rhombohedral BiF6Ru (space group R-3, #148) by DFT-r2SCAN (remark: the magnetic order is undecided) → maximum local magnetic moment 0.66 Bohr magnetons, μ_0M_s 0.00 T, energy of the lowest non-ferromagnetic order relative to the ferromagnetic state 0.0 meV per magnetic atom
trigonal Be2Te3Zn (space group P3m1, #156), temperature: 300 by DFT-HSE06 → BTE-calculated κ_latt in the direction of easiest heat flow at room temperature (DFT-HSE06) 25.19 W/m·K, mean lattice contribution to the thermal conductivity at room temperature with all elements monoisotopic (Boltzmann equation, HSE06) 25.29 W/m·K, four-phonon scattering fraction for heat-carrying phonons at room temperature (BTE, HSE06) 9.3 %, Λ_50 at room temperature (phonon BTE, HSE06) 135.9 nm, κ_lat (a axis, 300 K, HSE06 BTE) 25.19 W/m·K, b-axis lattice thermal conductivity at room temperature (HSE06, phonon BTE) 25.19 W/m·K
trigonal AuBe3Pd2 (space group P-3m1, #164) by DFT-r2SCAN → mass per unit volume 10.35 g cm⁻³, E_compound − E_competing phases 18 meV atom⁻¹, cohesive energy per atom 4.25 eV per atom, electronic DOS g(E_F) 0.34 per eV per atom
orthorhombic Hf2O (space group Pnnm, #58), (110)-oriented surface by DFT-r2SCAN → surface energy γ 1.99 J/m2